Computed values

Within DFT (PBEsol), K3Na3BiSb (Cm) is found to have an energy relative to the composition-weighted average of K3Na3Bi2 and K3Na3Sb2 in their P3m1 forms of 0.746 meV atom⁻¹.